Calculated properties

formula & space group & case & experimental value & method & remark & result \\
\hline
Nb3Rh & Pm-3n & - & - & MS1 & - & D(E) averaged from about 0.2 eV below to about 0.2 eV above EF 0.678 states/eV per atom \\
AlGaNP & Cc & - & - & PBEsol & - & formation energy -0.64 eV atom⁻¹ \\
rock salt CTa & Fm-3m & +1.5% shear strain between [001] and [110] & unstrained CTa (NaCl type, Fm-3m): resistivity 30 μΩ cm & r2SCAN & doubtful & bulk resistivity at room temperature 19.8 μΩ cm \\
F6GeSr & Fm-3m & - & - & rev-vdW-DF2 & - & atomic volume 19.1 A^3/atom \\
RbKHgO2 & I4mm & - & - & r2SCAN & - & formation energy -1.17 eV atom⁻¹ \\
Ca2Sn4Se5S & Cmmm & - & - & HISS & - & atomic volume 26.5 A^3/atom \\
PdPt3 & I4/mmm & - & - & r2SCAN+SOC & - & atomic volume 15.2 A^3/atom \\
AsGa3N2 & P3m1 & +1% biaxial strain in the (10-10) plane & - & r2SCAN & - & D(E) averaged from about 0.4 eV below to about 0.4 eV above EF 0.086 states/eV per atom; strain energy 2.348 meV atom⁻¹; mean in-plane normal stress in the tension-positive convention 2.414 GPa \\
Cl6CsInKSc & R3 & - & - & r2SCAN & without LO-TO splitting & highest Γ-point phonon frequency 276 cm⁻¹ \\
Cd2SnO4 & C2/m & - & - & PET-OMAD-S (machine-learned potential) & without LO-TO splitting & highest Γ-point phonon frequency 619 cm⁻¹ \\
Br4Cs2InK & P2/m & - & - & PBEsol & - & bulk modulus 15 GPa \\
MoPdTa2 & P4/mmm & - & - & PBEsol & - & (ρλ)_avg over directions 8.497 10⁻¹⁶ Ω m²; ρλ perpendicular to the c-axis 9.140 10⁻¹⁶ Ω m²; c-axis resistivity scaling figure of merit (ρ0λ) 7.449 10⁻¹⁶ Ω m²; νH 0.352; isotropic aggregate VP 4.803 km/s; vt (polycrystal) 2.293 km/s \\
AlCuPt2 & Pmmm & - & - & HSE06 & - & formation energy -0.84 eV atom⁻¹ \\
Al3InSb4 & Pmm2 & +1.6% uniaxial strain along [100], other dimensions held & - & LDA & - & strain energy 2.214 meV atom⁻¹; stress along the uniaxial loading direction (positive for tension) 1.486 GPa \\
BaCdO3Zn & Imm2 & - & - & r2SCAN & - & static relative permittivity 35.8 \\
AuO2RbSe & C2/c & - & - & PBEsol & - & lowest zone-center optical phonon frequency (negative if imaginary) 21.31 cm⁻¹; average ε∞ 4.260; mean long-wavelength refractive index 2.064 \\
Ba3SrAu4Sn2 & C2 & - & - & r2SCAN & - & average distance from Ba to its 15 nearest neighbors 3.724 angstrom; average distance from Sr to its 15 nearest neighbors 3.697 angstrom \\
L11 PdPt & - & - & - & PBEsol & without LO-TO splitting & highest Γ-point phonon frequency 221 cm⁻¹ \\
Be4O3S & Amm2 & -1% biaxial strain in the (001) plane & - & PBEsol & without LO-TO splitting & highest Γ-point phonon frequency 910 cm⁻¹ \\
TiNi2Al & P63/mmc & - & - & SevenNet-0 (machine-learned potential) & - & atomic volume 13.4 A^3/atom \\
Al2Ba2GeSiZn4 & Amm2 & -2.25% uniaxial strain along [001] & - & HSE06 & - & computed bandgap 0.00 eV \\
GeHfN4Sn2 & Cm & - & - & WC & doubtful: it includes the strain energy of another functional's geometry & formation energy -0.38 eV atom⁻¹ \\
AgPd5Si & P4/mmm & - & - & r2SCAN+SOC & - & formation energy -0.36 eV atom⁻¹ \\
GaHfPt & P-6m2 & - & - & PET-OMat-S (machine-learned potential) & - & c44 47.72 GPa; maximum phonon frequency at Γ (simulation cell) 232.7 cm⁻¹; νH 0.346; isotropic aggregate VP 3.716 km/s; vt (polycrystal) 1.803 km/s; Debye temperature from elastic constants 232.7 K \\